DFT results

compound & space group & system & method & result \\
\hline
Bi1 Sb1 Te3 & - & sheet & DFT (PBE) & ionization energy 5.05 eV \\
Ca1 H12 I2 O6 & P321, No. 150 & on the lattice of CaH12O6Br2 & AM05 & electron band mass 0.37 m_e \\
Hf1 Nb1 S8 Zr2 & C222, No. 21 & - & DFT (PBE) & mean atomic volume 22.7 Å3/atom \\
Mo1 Nb1 S1 Se3 & P3m1, No. 156 & +2% uniaxial strain along [1-100], other dimensions held & PBE+D3(BJ) & average nearest-neighbor distance 2.522 Å; shortest center-to-vertex distance in the Se coordination polyhedron 2.546 Å; maximum first-shell bond length around selenium 2.586 Å \\